First-principles data

## clean anatase TiO₂(101), Si atom (in Cl2HSi; bonded to H and 2 Cl, and to O of the surface) of reacted SiHCl3 (split into Cl2HSi (on O and Ti) and Cl (on Ti)), coverage = 0.86/nm2
HSE06 ΔSCF on r²SCAN+rVV10 geometries results
remark: its lab check passed, but had no case like this; other products may be lower
core-level Si 2p3/2 binding energy (from the vacuum level of the adsorbate-free surface, calibrated to one measured line): 108.33 eV

## alpha-Al2O3 (R-3c), Zn on Al's site next to a vacancy of O, charge +2, spin 1/2, about C1 symmetry, nucleus: Al with 6 O at 1.84 to 2.00 Å, 1.87 Å from the atom with the most spin
r²SCAN on HSE06 geometries results
quadrupole coupling eQVzz/h of ²⁷Al: 2.27 MHz
net spin on the atom (in its Voronoi cell): -0.002 electrons

## SiO₂-covered Si(110) capped with HfO₂, Si dangling bond (backed by three Si, a centre of the Pb family) near the interface, 0.6 Å into the Si from interface 4, the lower (110) face of Si against SiO2, total charge 0, reaction: Si• + H2 → Si-H + H
r2SCAN results
remark: one path at one site in one model; the released atom ends up bonded, not free; only H's modes are counted; the same calculation in HSE06 missed its lab check
zero-point correction to the forward barrier (with hydrogen): -0.102 eV
zero-point correction to the forward barrier (with deuterium): -0.072 eV
zero-point correction to the reverse barrier (with hydrogen): -0.148 eV
zero-point correction to the reverse barrier (with deuterium): -0.105 eV
zero-point correction to the reaction energy (with hydrogen): 0.047 eV
zero-point correction to the reaction energy (with deuterium): 0.033 eV

## sinoite (N₂OSi₂), germanium at the silicon position, total spin moment of 0 μB in the 0 charge state and 1 μB in the -1 charge state
DD-r²SCAN results
remark: one charge is never the lowest (negative U); such values missed their lab check
relaxation energy (charge 0, from the geometry of charge -1): 2.45 eV
Huang Rhys factor (charge 0, from the geometry of charge -1): 63
effective phonon energy (charge 0, along the 0/-1 configuration coordinate): 36 meV
effective phonon energy (charge -1, along the 0/-1 configuration coordinate): 39 meV
emission width at 0 K (hole capture at charge -1): 0.75 eV

## fluorine-passivated Si₀.₅Ge₀.₅(100)-2×1 surface with a single F bonded to every dimer atom, etch step (*Si)GeF3 + HF(g) → *SiH + GeF4(g) (HF breaking the last Ge-Si back bond; once the site has reacted with 2 F2), at the Ge that starts bonded to F at 1.70, F at 1.76, F at 1.76, F at 2.27 and Si at 2.37 Å, whose 2.37 Å bond breaks, 1.22 nm² cell
r²SCAN+rVV10 results
remark: its k-points omit Γ, so the gap may be too wide; may include the relief of strain in an etched pit; one random arrangement of the alloy; other bonds change too
highest occupied level of the slab (after the step, with any gaseous product gone, relative to vacuum): -7.01 eV
lowest unoccupied level of the slab (after the step, with any gaseous product gone, relative to vacuum): -5.35 eV

## Si (P6₃/mmc), hexagonal-diamond structure, in tension along [10-10], other stresses relaxed
HSE06 on r²SCAN geometries results
remark: on a coarse k-mesh that may miss the band edges
band gap (at r2SCAN's highest stress): 0.00 eV

## gaseous Pd(CO)3, name: tricarbonylpalladium
binary-encounter-Bethe (BEB) theory on G0W0 levels//ωB97X-D3(BJ) results
remark: not checked against measurements
peak total electron-impact ionization cross section: 15.3 Å²
electron energy at the peak of the ionization cross section: 89 eV

## non-crystalline In–Ga–Zn oxide with [In]:[Ga]:[Zn] = 4:2:3, Zn atom (neighbours O at 1.94, 1.94 and 2.06 Å; H at 1.58 Å; nearest metal Zn at 2.87 Å; 1.58 Å from the defect) at interstitial H (charge -1; as H on metal; nearest metals Zn at 1.6 Å, In at 2.0 Å, Zn at 2.7 Å, Zn at 2.8 Å and Zn at 3.1 Å)
r2SCAN results
remark: such values missed their lab check; a learned potential made the glass; usually not the lowest form at this charge; includes a lasting rearrangement of the glass; the sign means little, as η is near 1
quadrupole coupling C_Q of ⁶⁷Zn: -15.4 MHz
field-gradient asymmetry η: 0.96

## gaseous FeCpH, name: (cyclopentadienyl)hydridoiron
binary-encounter-Bethe (BEB) theory on G0W0 levels//ωB97X-D3(BJ) results
remark: not checked against measurements
peak total electron-impact ionization cross section: 15.6 Å²
electron energy at the peak of the ionization cross section: 78 eV

## amorphous In-Ga oxide (In:Ga = 2:1), O atom (bonded to 1 In and 2 Ga; to 2 In and 2 Ga without the defect; 2.91 Å from the defect) at an O vacancy (charge 0; the missing O was bonded to 2 In and 2 Ga; nearest metals In at 1.8 Å, Ga at 1.8 Å, In at 2.1 Å, Ga at 2.3 Å and Ga at 3.7 Å)
HSE06 on r²SCAN geometries results
remark: such values missed their lab check; a learned potential made the glass
quadrupole coupling C_Q of ¹⁷O: -3.78 MHz

## HfO₂ (hafnium oxide) (Pca2₁), yttrium at the hafnium position adjacent to silicon at the hafnium position, charge 0, spin 1/2, about C1 symmetry, nucleus: Si with 4 O at 1.67 to 1.71 Å, part of the defect, 2.77 Å from the atom with the most spin
PBEsol on HSE06 geometries results
remark: a lower, rearranged state exists; the electron may be partly the host's own; the isotropic part lacks core polarization
isotropic ²⁹Si hyperfine coupling a: 3.06 MHz
axial ²⁹Si hyperfine coupling b (A∥ = a + 2b): -0.39 MHz

## 3C-CSi, zinc at the silicon position, 3C polytype, charge -1, spin 1/2, about C3v symmetry, nucleus: Si with 4 C at 1.86 to 1.90 Å, 1.86 Å from the atom with the most spin, mean of 3 alike
PBEsol on HSE06 geometries results
net spin on the atom (in its Voronoi cell): 0.008 electrons

## one excess Ir atom in organosilicate low-k dielectric (SiCOH) with 1/4 of bridges as CH₂, charge +3, Fermi level at the gap centre, ⟨lowest-energy site⟩ averaged over the simulation cells
PBEsol on r²SCAN geometries results
remark: not checked against measurements; the glass is a bond-switching model
solution energy (against bulk Ir): 11.30 eV
solution energy (against a free Ir atom): 2.92 eV

## additional S atom in a-Ti₃₇Al₂₇C₃₆, in one cell, at the highest saddle of the easiest endless path, with nearby atoms Al 2.24, Al 2.25, Al 2.35, Ti 3.14, Ti 3.14, Ti 3.28 Å away, without zero-point energy
RPBE on rescaled r²SCAN geometries results
remark: not checked against measurements; a cell of the glass isn't fully settled; the settled glass's own saddles weren't calculated, which makes the barrier unsure; for H in metallic glasses such barriers are mostly above the measured ones; a learned potential made the glass
activation energy of permeation (per atom, from triplet S2 gas): 0.24 eV

## aqueous In-O scission with F⁻ as the etching species (InF₂(H₂O)-OIn(OH)₂(H₂O) cluster for In₂O₃), 3 added explicit waters, c(etchant) = 1 mol/L, via initial addition of the new group to the metal
PBE0-D3(BJ)/SMD//B3LYP-D4 results
remark: this method missed its lab check; includes the metal's uptake of water; the metal may hold too few waters; forms with a further bridge, which can be much lower, were left out
Gibbs energy of the reactant complex relative to the separated reactants (25 °C): -47.5 kJ/mol
Gibbs energy of the product complex relative to the separated reactants (25 °C): -27.3 kJ/mol

## reaction Co(iPr-amd)2(g) + CH3OH(g) → Co(s) + 2 HiPr-amd(g) + HCHO(g), HiPr-amd: N,N'-diisopropylacetamidine, iPr-amd: N,N'-diisopropylacetamidinate
ωB97M(2) with measured sublimation enthalpies results
remark: the same calculation in ωB97M-V missed its lab check
reaction enthalpy at 298 K: 0.03 eV

## ScF₃(100) slab at its fivefold-coordinated site, ligand transfer F* + SOCl2 → Cl* + SOFCl, which hands Cl to a top Sc atom (originally bonded to 5 F), simulation cell with a 1.62 nm² cross-section parallel to the surface
transition-state theory on rev-vdW-DF2//r²SCAN+rVV10 results
remark: r2SCAN+rVV10 missed its lab check on barriers; a lower path may exist; the products lie above the transition state
log10 of the rate of crossing the barrier in s⁻¹ (from the gas at 1 Torr, per free site, 150 °C): 1.4
log10 of the rate of crossing the barrier in s⁻¹ (from the gas at 1 Torr, per free site, 250 °C): 1.2
log10 of the rate of crossing the barrier in s⁻¹ (from the gas at 1 Torr, per free site, 350 °C): 1.0
log10 of the rate constant of crossing the barrier in s⁻¹ (from the adsorbed state, 150 °C): 2.8
log10 of the rate constant of crossing the barrier in s⁻¹ (from the adsorbed state, 250 °C): 4.7
log10 of the rate constant of crossing the barrier in s⁻¹ (from the adsorbed state, 350 °C): 5.9

## Sn at the Σ5 (210)[001] symmetric tilt grain boundary in fcc Ir, substituting for Ir 1.2 Å from the boundary plane, one solute atom per 0.83 nm²
r2SCAN results
remark: this method missed its lab check
segregation energy from a substitutional site in bulk Ir (negative if bound): -0.82 eV

## wurtzite GaN, gallium self-interstitial adjacent to cadmium at the gallium position, charge +1, spin 1/2, about Cs symmetry, nucleus: N with 5 Ga at 2.00 to 2.17 Å, 2.02 Å from the atom with the most spin, mean of 2 alike
HSE06 results
remark: this charge is never the stable one
isotropic ¹⁴N hyperfine coupling a: 34.2 MHz
axial ¹⁴N hyperfine coupling b (A∥ = a + 2b): 2.80 MHz
quadrupole coupling eQVzz/h of ¹⁴N: 0.70 MHz
field-gradient asymmetry η: 0.32
net spin on the atom (in its Voronoi cell): 0.061 electrons
net s spin on the atom (in its PAW sphere): 0.011 electrons

## clean Pt(111) surface, surface Pt atom (bonded to 9 Pt, and to Ti of the adsorbate; 0.2 Å above the adsorbate-free surface's top heavy atom) beside the adsorbed product of the step Ti(NMe2)4 → Ti(NMe2)3* + NMe2*, coverage = 0.94/nm2
RPBE ΔSCF on r²SCAN+rVV10 geometries results
remark: its lab check passed, but had no case like this; the program warned about the relaxation's electronic state; the product may have lower forms
core-level Pt 4f7/2 binding energy (from the Fermi level, calibrated to one measured line): 71.31 eV
core-level Pt 4f7/2 binding-energy shift (relative to the substrate's own line): 0.25 eV

## wurtzite OZn, bromine at the oxygen position, q = +1
PBEsol (partly with r²SCAN force constants) + T-matrix results
remark: not checked against measurements; the defect's scattering is probably a little low; a charged defect's resonance can depend on the cell's size
lowest resonant phonon-scattering frequency (sharp or broad, from the scattering phase shifts): 2.0 THz

## ligand redistribution TaH(CH₃)₂Cl₂(g) + AlH₃(g) → TaH₂(CH₃)Cl₂(g) + AlH₂(CH₃)(g)
ωB97X-D3(BJ) results
reaction entropy at 298 K and 1 bar: 25.3 J/(mol K)
zero-point contribution to the reaction enthalpy: 3.7 kJ/mol

## monoclinic O₂Zr, nitrogen at the oxygen position adjacent to hafnium at the zirconium position, charge +2, spin 1/2, on the O site with 3 Zr at a mean 2.09 Å, about C1 symmetry, nucleus: N with 1 O at 1.38 Å, 1 Zr at 2.16 Å and 1 Hf at 2.24 Å, part of the defect and with the most spin
r²SCAN on HSE06 geometries results
quadrupole coupling eQVzz/h of ¹⁴N: -6.80 MHz
net spin on the atom (in its Voronoi cell): 0.759 electrons

## self-trapped holes (a peroxide at charge +2) in amorphous InGaZnO4 (cooled at 270 K/ps), on atoms within a few Å of an O site at the valence band maximum (originally O–Zn 1.94 Å, O–Zn 1.99 Å, O–Zn 2.00 Å, O–In 2.22 Å), in the n-type limit (EF = CBM), versus the perfect film
HSE06 results
remark: a learned potential made the glass; not checked against measurements, and a related check on crystals missed; a single hole may be bound too weakly; one site in one model; includes a lasting rearrangement of the glass
formation energy (charge +1): 1.57 eV

## α-cristobalite SiO₂(101) slab bearing 4.9 single silanols (≡Si-OH) per square nanometer of surface, band of the antisymmetric C-H stretch of CH2 bonded to C and Zn (one mode per cell) at the reacting site after the step O-SiMe3* + ZnEt2 → O-ZnEt* + SiMe3Et (earlier: SiMe3(NMe2) binds at O-H and loses NMe2 as HNMe2), cell covering 1.6 square nanometres
rev-vdW-DF2 results
remark: the product may have lower forms
mean length of the stretching bonds: 1.105 Å

## reaction Al(N(CH3)2)(EtCp)* → Al(N(CH3)2)* + (EtCp)* on Al-terminated Ni2Al3(10-11)
rev-vdW-DF2 results
remark: this method missed its lab check
activation barrier from the adsorbed reactant: 0.39 eV

## the reaction SiH2I2* → SiH2I* + I* on Si-terminated CoSi2(111) precovered with 3.4 (EtCp) per nm², 1.49 nm² cell
harmonic transition-state theory on RPBE//rev-vdW-DF2 results
remark: the layer has a lower arrangement that the search missed; a lower path may have been missed; no saddle, and the path may rise further
log10 of the reaction probability per collision from the gas (300 °C, if the layer doesn't block it): -25.5

## *SiH₃I → *SiH₃ + *I on Mo₅Si₃(110) (Si-terminated)
RPBE//rev-vdW-DF2 results
remark: not checked against measurements
reaction energy (each species adsorbed separately): -1.08 eV

## monolayer CuInP₂Se₆ in the CuInP₂S₆ structure, Pup state at a biaxial strain of -1%, relaxed from a polar geometry
PBEsol results
remark: the same calculation in r2SCAN+rVV10 missed its lab check
height of the mobile cation above the layer's middle: 1.296 Å

## NH₂/NH-terminated β-Si₃N₄(0001) (6.0 NH₂ nm⁻², 6.0 NH nm⁻²), band of the Si-N stretch of NH2 bonded to Si (mixed with the motion of the slab's own bonds; the lower in wavenumber of 2 such; one mode per cell) at the reacting site after the step N-H* + Hf(NMe2)4 → N-Hf(NMe2)3* + HNMe2, cell covering 1.5 square nanometres
PBEsol results
remark: not checked against measurements; the product may have lower forms; less sure, as it couples to atoms that were held
infrared intensity (per cell, field normal to the surface): 14 km/mol

## MgO (magnesium oxide) (Fm3̄m), osmium at the magnesium position, charge -1, spin 1/2, about D4h symmetry, nucleus: Os with 6 O at 2.19 to 2.43 Å, part of the defect and with the most spin
HSE06 results
remark: transition-metal guests' couplings missed their lab check; much of the isotropic part may be the PAW potential's error; the PAW potential made test molecules' isotropic parts too large; the orbital term is left out, and may be large; the isotropic part lacks core polarization; in a test radical the isotropic part was over 25% off the all-electron value
isotropic ¹⁸⁹Os hyperfine coupling a: 877 MHz

## non-crystalline In–Ga–Zn oxide with [In]:[Ga]:[Zn] = 3:1:1, O atom (bonded to 3 In; 2.93 Å from the defect) at an O vacancy with one H 3.9 Å away (charge +1; as H on metal; the missing O was bonded to 1 In and 3 Zn; the metals nearest to the vacant site are Zn at 2.0 Å, Zn at 2.1 Å, Zn at 2.4 Å, In at 2.5 Å and In at 3.0 Å)
r2SCAN results
remark: such values missed their lab check; a learned potential made the glass
quadrupole coupling C_Q of ¹⁷O: 4.72 MHz
field-gradient asymmetry η: 0.46